Mg4RhIrSn2 (space group P-6m2), 119Sn Mössbauer spectrum
functional: r²SCAN
mean isomer shift δ with respect to CaSnO3 or SnO2: 1.66 mm/s

Ni9ZnO10 (space group P-1, triclinic)
functional: r²SCAN+U
net spin moment: 0.0 μB/atom

C15H10N2OS (space group P-1, triclinic)
functional: r²SCAN+rVV10
volume: 11 Å3/atom

AlInZnTe2Se2 (space group C2, monoclinic)
functional: r²SCAN+rVV10
In quadrupolar coupling constant CQ (absolute value): 35.7 MHz
max. NQR freq. (In): 5.79 MHz
EFG Vzz (Al): -0.38 ×10²¹ V/m²
(Vxx − Vyy)/Vzz at the Al site: 0.17
Al quadrupolar coupling constant CQ (absolute value): 1.33 MHz
max. NQR freq. (Al): 0.397 MHz

In3NiCa2 (space group Pmm2, orthorhombic)
functional: r²SCAN
imaginary part of the dielectric constant due to interband transitions at 0.5 eV: 42
imaginary part of the dielectric constant due to interband transitions at 0.75 eV: 37
imaginary part of the dielectric constant due to interband transitions at 1 eV: 18
imaginary part of the dielectric constant due to interband transitions at 1.25 eV: 16
imaginary part of the dielectric constant due to interband transitions at 1.5 eV: 22
imaginary part of the dielectric constant due to interband transitions at 2 eV: 19

Mg7Ga5Sn (space group Imm2)
functional: r²SCAN
imaginary part of the dielectric constant due to interband transitions at 3 eV: 7.8
imaginary part of the dielectric constant due to interband transitions at 5 eV: 1.8

ZnNi7Sb2As2 (space group I4/mmm, tetragonal)
functional: r²SCAN
D(EF): 0.61 per eV per atom

Zn3TmP3 (space group P63/mmc, hexagonal)
functional: r²SCAN
average electron effective mass: 0.47 m₀

NbNaO2F2 (space group P21/c, monoclinic)
functional: r²SCAN
calculated direct band gap: 4.00 eV

PuSr2KCl8 (space group P2/m, monoclinic)
functional: r²SCAN+rVV10
separation of the two highest valence bands in the VBM spin channel: 0.04 eV
separation of the valence-band edges of the two spin channels: 1.87 eV

RuFeS2 (space group P-4m2, tetragonal)
functional: r²SCAN
site-averaged Fe spin moment (incl. induced contributions): 1.89 Bohr magnetons

Bi4Pd5 (space group I4/m, tetragonal)
functional: r²SCAN
D(EF): 0.51 per eV per atom

Ba4CaCu2O9C (space group Amm2, orthorhombic)
functional: r²SCAN + spin-orbit coupling
remark: Its Cu is formally divalent, but has no moment here. Opposed spins weren't tried, and may lie lower and have a far wider gap, so this state and its values may be false
valence-band spin splitting Δv: 5 meV
valence-band spin-splitting coefficient α: 0.06 eV Å
CB spin splitting: 0.00 meV

Zn2Au3Pd7 (space group Fmmm, orthorhombic)
functional: r²SCAN
Pd 4d projected DOS at the Fermi level (states/eV per Pd atom): 0.66
Au 5d projected DOS at the Fermi level (states/eV per Au atom): 0.17
Zn 3d projected DOS at the Fermi level (states/eV per Zn atom): 0.006

Tl4GeS4 (space group Cc, monoclinic)
functional: r²SCAN+rVV10 shifted to the HSE06 gap
long-wavelength limit of the optical refractive index n∞: 2.78
clamped-ion dielectric permittivity ε(∞): 7.72
refractive index at 589 nm: 3.12
double refraction at long wavelengths: 0.113
optical birefringence at 589 nm: 0.184
photon energy at which the direct absorption coefficient reaches 1 μm⁻¹: 2.54 eV

RbH2SeI (space group Pmma, orthorhombic)
functional: r²SCAN+rVV10
volume: 31 Å3/atom